Calculated properties

Q: What does TASK on r²SCAN+rVV10 geometries give for a polar o-phase (Pca21) Hf0.5Zr0.5O2 (111) layer between two grounded Mo (111) contacts (single-domain cation-ordered film of 6 cation layers, sharp interfaces, bcc Mo electrodes strained to the film lattice, P relative to cubic fluorite) (remark: the same calculation in r2SCAN+rVV10 missed its lab check; the electrode is strained by up to 7.2%; includes any change in the interface's bonding)?
A: The change in the electron barrier on polarization switching (pointing away from the electrode minus toward it) is -0.37 eV.

Q: What does PBEsol with a finer k-mesh on r²SCAN+rVV10 geometries give for the W/o-Hf0.5Zr0.5O2/W stack in short circuit ((001)-oriented Pca2_1 film, (110)-oriented metal) (8 cation planes thick, ordered alloy, bcc W strained to fit the film, abrupt single-domain model, polarization counted from cubic fluorite, with 1/6 O added for each outermost cation at its top interface, at the bottom electrode) (remark: the same calculation in r2SCAN+rVV10 missed its lab check; includes any change in the interface's bonding)?
A: The change in the electron barrier on polarization switching (pointing away from the electrode minus toward it) is -0.25 eV.

Task: estimate the PBEsol on r²SCAN+rVV10 geometries result for the Pt(111)/w-GaN(0001)/Pt(111) capacitor in short circuit (8-cation-layer film, fcc Pt electrodes strained to the film's lattice, monodomain, sharp interfaces) (remark: the same calculation in r2SCAN+rVV10 missed its lab check; includes any change in the interface's bonding).
Answer: change in the electron barrier on polarization switching (pointing away from the electrode minus toward it) -0.08 eV

Task: estimate the LDA on r²SCAN+rVV10 geometries result for a shorted capacitor of tetragonal (P4mm) PbZr0.5Ti0.5O3 (001) between Al(001) electrodes (17 cation planes thick, ending in (Zr,Ti)O2, ordered alloy, fcc Al strained to fit the film, abrupt single-domain model) (remark: the same calculation in r2SCAN+rVV10 missed its lab check; carriers spilled into the film in r2SCAN+rVV10, so barriers and fields reflect a pinned band edge, not the interface; includes any change in the interface's bonding).
Answer: change in the electron barrier on polarization switching (pointing away from the electrode minus toward it) -0.62 eV

Task: estimate the r²SCAN+rVV10 result for a shorted capacitor of wurtzite Al0.67Sc0.33N (0001) between Pt(110) electrodes (8 cation planes thick, ordered alloy with zigzag chains of the rarer cation, fcc Pt strained to fit the film, abrupt single-domain model) (remark: this method missed its lab check; the electrode is strained by up to 6.5%; includes any change in the interface's bonding).
Answer: change in the electron barrier on polarization switching (pointing away from the electrode minus toward it) 0.16 eV, change in the electron barrier on polarization switching (pointing away from the electrode minus toward it, scaled to a thick film) 0.16 eV and effective screening length 0.007 Å

Q: What does PBEsol on r²SCAN+rVV10 geometries give for a polar o-phase (Pca21) Hf0.5Zr0.5O2 (001) layer between two grounded Ta (001) contacts (single-domain cation-ordered film of 8 cation layers, sharp interfaces, bcc Ta electrodes strained to the film lattice, P relative to cubic fluorite) (remark: the same calculation in r2SCAN+rVV10 missed its lab check; includes any change in the interface's bonding)?
A: The change in the electron barrier on polarization switching (pointing away from the electrode minus toward it) is 0.31 eV.

Q: What does RPBE on r²SCAN+rVV10 geometries give for tetragonal (P4mm) BaTiO3(001) sandwiched between short-circuited Fe(001) electrodes (tFE = 17 cation layers, TiO2-terminated, BCC Fe strained to the ferroelectric's lattice, sharp interfaces, single domain) (remark: the same calculation in r2SCAN+rVV10 missed its lab check; carriers spilled into the film in r2SCAN+rVV10, so barriers and fields reflect a pinned band edge, not the interface; includes any change in the interface's bonding)?
A: The change in the electron barrier on polarization switching (pointing away from the electrode minus toward it) is 0.28 eV.

Task: estimate the PBEsol with a finer k-mesh on r²SCAN+rVV10 geometries result for a wurtzite-structured AlN(0001) thin film with titanium (0001) top and bottom electrodes shorted together (8 cation planes thick, hcp Ti strained to fit the film, single domain) (remark: the same calculation in r2SCAN+rVV10 missed its lab check; the electrode is strained by up to 5.9%; an interface reacted; includes any change in the interface's bonding).
Answer: change in the electron barrier on polarization switching (pointing away from the electrode minus toward it) -0.96 eV